formula & functional & remark & volumetric mass density [g/cc] & Young modulus [GPa] & mean cationic coordination number ⟨CN⟩ & mean bond distance [Å] & E_form [eV/atom] \\
\hline
amorphous Al36B31Mg17Zr16 oxynitride with 8% N & r2SCAN+rVV10 & a learned potential made the glass & 3.303 & 111 & 4.40 & 1.839 & -2.89 \\